Simulation summary

Q: What does PBEsol give for the band of the Hf-O stretch of OH bonded to Hf (mixed with the bend of OH bonded to Hf; 2 modes per cell) at the reacting site before the step O-H* + HfCl4 → O-HfCl3* + HCl on a-HfO2 terminated by OH at an areal density of 6.7 nm⁻² (lateral cell size 1.2 nm²) (remark: not checked against measurements; one small patch, and a learned potential made the glass)?
A: The surface-normal component of the infrared intensity per cell is 58 km/mol.

Q: What does rev-vdW-DF2 give for the band of the Al-O stretch of OH bonded to Al (mixed with the bend of OH bonded to Al; the 2nd highest in wavenumber of 3 such; one mode per cell) on a-Al2O3 terminated by OH at an areal density of 7.2 nm⁻² (lateral cell size 1.1 nm²) (remark: not checked against measurements; one small patch, and a learned potential made the glass)?
A: The surface-normal component of the infrared intensity per cell is 3.8 km/mol.

Q: What does r²SCAN+rVV10 give for the band of the umbrella of CH3 bonded to N (mixed with the antisymmetric deformation of CH3 bonded to Si; 2 modes per cell) at the reacting site before the step SiMe3* → SiMe2* + Me* (earlier: SiMe3(NMe2) dissociates at its bond to NMe2) on bare iridium (111) substrate (lateral cell size 1.0 nm²) (remark: not checked against measurements)?
A: The surface-normal component of the infrared intensity per cell is 4.0 km/mol.

Q: What does r²SCAN+rVV10 give for the band of the C-C stretch of CH2 bonded to C and Ru (mixed with the umbrella of CH3 bonded to C; scissor of CH2 bonded to C and Ru; the higher in wavenumber of 2 such; one mode per cell) at the reacting site after the step Ru(dmbd)(CO)3 → Ru(dmbd)(CO)2* + CO (dmbd = 2,3-dimethylbutadiene) on β-Si3N4(0001) with NH2 and NH coverages of 6.0 and 6.0 nm⁻² (lateral cell size 1.5 nm²) (remark: not checked against measurements; the product may have lower forms)?
A: The surface-normal component of the infrared intensity per cell is 0.1 km/mol.